{"formula": "β-Si3N4", "sg": "P63/m", "case": "Mg on Si's site next to a vacancy of N, charge 0, spin 1/2, on the N site with 3 Si at a mean 1.73 Å, about Cs symmetry, nucleus: N with 3 Si at 1.69 to 1.77 Å, 4.64 Å from the atom with the most spin", "xc": "PBEsol on HSE06 geometries", "remark": "this charge is never the stable one", "isotropic ¹⁴N hfcc [MHz]": 14.0, "dipolar hyperfine coupling T of ¹⁴N (A∥ = A_iso + 2T) [MHz]": 2.45, "quadrupolar coupling constant CQ for nitrogen-14 [MHz]": -1.85, "integrated spin magnetization in the atom's Voronoi volume [electrons]": 0.050}